Compound, Symmetry, Case, Method, Remark, Result
interstitial C in the subsurface of Si-terminated NiSi2(111), -, "C in its lowest-energy position at 2.58–5.16 Å depth, 2.0 atoms nm⁻²", RPBE on rescaled rev-vdW-DF2 geometries, "the same calculation in rev-vdW-DF2 missed its lab check on pure metals; a whole plane shifted sideways, so it may depend on the slab's size", energy change on absorbing C from CH4(g) and releasing 2 H2(g) (negative if energetically favourable) 4.60 eV; relative energy vs. surface C 0.96 eV
AlBr3 on clean Cu(111), -, associative (non-dissociative) adsorption at 1.14 nm⁻², r²SCAN+rVV10, -, shortest Br-Cu bond length between adsorbate and surface 2.70 Å; shortest Al-Cu bond length between adsorbate and surface 2.44 Å; maximum change in Al–Br bond length upon adsorption 0.329 Å
ruthenium aluminide (RuAl), No. 221, "free-standing 0.45 nm thick (100) film, 3-layer slab, Al-terminated on both sides", RPBE on rescaled r²SCAN geometries, not checked against measurements, energy per atom relative to the bulk crystal at 0 K (excess atoms referenced to Al metal) 0.342 eV per atom; surface energy per nominal area at 0 K (excess atoms referenced to Al metal) 0.90 J m⁻²
V_O near the Al2O3/GaN(0001) interface, -, "depth 3.8 Å in a-Al2O3 from interface 2 with the N face (000-1) of GaN, site with 4 Al neighbours", TASK, one site in one model; a metastable level in HSE06; the glass itself may hold the carrier; the same calculation in HSE06 missed its lab check, +1/0 CTL relative to the GaN VBM 2.81 eV